First-principles data

Crystal & Case & Method & Remark & Effective Hubbard correlation energy U of the defect at charge -1 [eV] \\
\hline
interstitial O near the SiO$_2$/4H-SiC interfaces on both polar faces (model 3) & interface 1, 4H-SiC(0001) (Si face) against a-SiO$_2$, site 1.0 Å into the SiO$_2$, nearest neighbours 2 Si for charge 0 and 2 Si for charge -2 & TASK & one site in one model; its rebonding leaves an atom further out short of a bond; the defect moves or rebonds away from this site; the same calculation in HSE06 missed its lab check & -1.11 \\